[r2SCAN+U fit to orders] tetragonal bismuth cobaltate: spin-wave bandwidth (total-energy mapping method) = 72 meV, Curie-Weiss temperature from energy mapping = -651 K, spin-wave velocity (total-energy mapping) = 28.5 km/s, T_N^MF (total-energy mapping) = 550 K
[r2SCAN meta-GGA] TiVNi2Si2 (Pmn21): highest magnetic moment on any atom = 0.89 Bohr magnetons, magnetisation μ_0M = 0.15 T, magnitude of the spin polarisation P at the Fermi energy = 58 %, FM stabilisation energy against the most favourable competing order = 4 meV per magnetic atom